| Crystal | Space group | System | Method | N(E) within ~0.4 eV of E_F [states/eV per atom] |
|---|---|---|---|---|
| B2 Ca1 Co3 | P6/mmm | - | PBEsol | 0.499 |
| YRh4Si2 | P42/mnm | neutral Y vacancy, 28-atom cell | r²SCAN+SOC | 0.689 |